First-principles data

r2SCAN+U shifted to the HSE06 gap predicts that Na2LiCrCl6 [R3] has an onset of direct absorption at 1 per μm of 4.18 eV, a computed onset above band gap of 0.18 eV, an onset of direct absorption at 10 per μm of 4.38 eV, a direct absorption at 589 nm of 0.00 per μm and an efficiency of an ideal solar cell 0.5 μm thick by direct absorption of 0.0 %.